N_O in amorphous In-Ga-Zn-O (In:Ga:Zn = 2:3:1), E<sub>F</sub> at the CBM, chemical potentials referenced to ½N<sub>2</sub> and ½O<sub>2</sub> by HSE06 (relaxed in HSE06) (remark: a learned potential made the glass; not checked against measurements, and a related check on crystals missed) → standard deviation over sites of the formation energy (charge +1) 0.46 eV, standard deviation over sites of the formation energy (charge 0) 0.16 eV, standard deviation over sites of the formation energy (charge -1) 0.16 eV
amorphous In-Ga-Zn oxide (In:Ga:Zn = 3:1:2), O atom (neighbours Ga at 1.84 Å (which has 4 O), Ga at 1.87 Å (4 O), Ga at 2.04 Å (5 O); H at 2.11 Å; 2.11 Å from the defect) at interstitial H (charge -1; as H on metal; nearest metals In at 1.7 Å, Ga at 1.9 Å, Zn at 2.9 Å, Ga at 3.0 Å and Ga at 3.2 Å) by DFT (r2SCAN) (remark: such values missed their lab check; a learned potential made the glass; usually not the lowest form at this charge) → quadrupole coupling C_Q of ¹⁷O 6.13 MHz, field-gradient asymmetry η 0.30
interstitial N<sub>2</sub> in a-InGaZnO with In:Ga:Zn = 1:2:1, Fermi level at the bottom of the conduction band, with N<sub>2</sub> gas as the reference state by DFT (r2SCAN) (remark: a learned potential made the glass; not checked against measurements; without dispersion) → standard deviation over sites beside voids of the formation energy (charge 0) 0.26 eV
(101)-oriented alpha-cristobalite SiO<sub>2</sub> with 4.9 Q3 Si-OH surface sites per nm², band of the rock of CH3 bonded to O (2 modes per cell) at the reacting site after the step O-H* + Hf(MeCp)2Me(OMe) → O-Hf(MeCp)2(OMe)* + CH4, 1.6 nm² surface cell by r2SCAN+rVV10 (remark: not checked against measurements; the product may have lower forms) → infrared intensity (per cell, field normal to the surface) 0.2 km/mol
Al(CH<sub>3</sub>)Br<sub>2</sub> adsorbate on Mo(111) by rev-vdW-DF2 → zero-point energy change on adsorption -0.01 eV, net Bader charge on the adsorbate -0.46 e, work function change on adsorption (one adsorbate per 1.2 nm²) 0.07 eV, highest harmonic wavenumber of the adsorbate 2986 cm-1
gas-phase dissociative electron attachment e⁻ + AlMe3(NH3) → AlMe2(NH3) + CH3⁻ by ωB97M-V//ωB97X-D3(BJ) (remark: not checked against measurements) → thermochemical threshold energy at 0 K 3.75 eV
baddeleyite-type HfO<sub>2</sub>, C atom occupying an O lattice site, charge +3, spin 1/2, on the O site with 3 Hf at a mean 2.08 Å, about C1 symmetry, nucleus: Hf with 6 O at 2.02 to 2.28 Å and 1 C at 2.45 Å, 2.45 Å from the atom with the most spin by PBEsol on HSE06 geometries (remark: the isotropic part lacks core polarization) → isotropic ¹⁷⁷Hf hyperfine coupling a 60.4 MHz, axial ¹⁷⁷Hf hyperfine coupling b (A∥ = a + 2b) 6.91 MHz
clean copper (111) surface, reaction IiPr → C9H15N2* + H* (by C-H scission; IiPr = 1,3-diisopropylimidazol-2-ylidene), 1.48 nm² surface unit cell, gas-phase pressure of 10 Pa by transition-state theory on r2SCAN+rVV10 (remark: this method missed its lab check on sticking probabilities) → Arrhenius activation energy of the reaction from the adsorbed state (250 °C) 1.20 eV, log10 of the prefactor of the reaction from the adsorbed state in s⁻¹ (250 °C) 12.5, log10 of the rate constant of the reaction from the adsorbed state in s⁻¹ (250 °C) 0.9, log10 of the reverse rate constant in s⁻¹ (250 °C) 5.5, log10 of the reaction probability per collision (250 °C) 0.0
a free-standing (111) film of 5 cation layers cut from polar orthorhombic (Pca21) Hf0.5Zr0.5O2, polar axis c, Hf and Zr in alternate planes, with 1 × (O replaced by 2 F) on each face per 45 Å² cell by r2SCAN+rVV10 (remark: not checked against measurements) → energy of the crystal that it was cut from relative to the bulk monoclinic (P21/c) phase 38.7 meV per cation, vacuum level at the polarization's positive face minus that at its negative face -1.49 eV, change in ionisation energy from the bare film (from the bulk band edge, mean of both faces) 0.87 eV
180° domain wall on (010) in ferroelectric orthorhombic Pca2_1 HfO<sub>2</sub> with F substituted for O at the wall, defect of charge +1 at the 3-coordinated O site (0.25, 0.75, 0.25) in paraelectric parent coordinates, one per 53 Å² of Pbca-like wall, tetragonal pattern inverted, polar layers unshifted, oxygen traversing the cation plane as the wall advances by r2SCAN+rVV10 (remark: not checked against measurements; uncorrected for its images' field, which can attract the wall) → barrier for the wall to step through the defect (easier direction) 0.860 eV, barrier for the wall to step through the defect (harder direction) 0.923 eV, highest overall climb for the wall to pass the defect (easier direction) 0.943 eV, highest overall climb for the wall to pass the defect (harder direction) 0.944 eV
a-Al<sub>2</sub>O<sub>3</sub> (7.2 OH/nm²), reaction [C2H5O]* + MoOCl4 → Cl* + [C2H5O]MoOCl3 at a full inhibitor layer of ethanol (bound by EtOH + OH* → C2H5O* + H2O; 5.4 per nm²), less one molecule per cell,, 1.11 nm² surface unit cell, gas-phase pressure of 10 Pa by transition-state theory on HSE06-D3(BJ)//r2SCAN+rVV10 (remark: not checked against measurements; in the adsorbed product the ligand only bridges to the surface; one patch of a glass that a learned potential made; the slab has a lower form; with estimated vibrations) → Arrhenius activation energy of desorption of the gaseous product (400 °C) 0.95 eV, log10 of the rate constant of desorption of the gaseous product in s⁻¹ (400 °C) 11.7
clean ruthenium (0001) surface, (tert-butylimido)tris(dimethylamido)tantalum adsorbed on a full inhibitor layer of (dimethylamino)trimethylsilane (bound by SiMe3(NMe2) → SiC5H14N* + ½ H2; 1.9 per nm²), surface cell area 1.57 nm² by r2SCAN+rVV10 → shortest distance from the molecule's H to an inhibitor's H 2.06 Å, height of the precursor's Ta above the undisturbed layer's top heavy atom 2.9 Å, net Bader charge of the adsorbed molecule 0.00 e